Formula; Case; Theory; Remark; net Bader charge of the oxygen atom in the ground state [e]; q_Bader(O) with the core hole (hole charge included) [e]; Initial-state ΔBE(O 1s) range across like atoms (max − min) [eV]
amorphous SiO2 with 4.1 OH per nm²; "surface O atom (bonded to Si, and to Ta of the adsorbate; 0.4 Å below the adsorbate-free surface's top heavy atom; one of 3 alike) beside the adsorbed product of the step O-H* + (O)2TaCl3* → (O)3TaCl2* + HCl (earlier: TaCl5 binds at O-H and loses Cl as HCl, then the grafted group loses Cl as HCl to another O-H), coverage 0.69 per nm²"; r²SCAN on r²SCAN+rVV10 geometries; "one small patch, and a learned potential made the glass; the surface is metastable, as it has a lower form; the product may have lower forms"; -1.38; -0.81; 0.40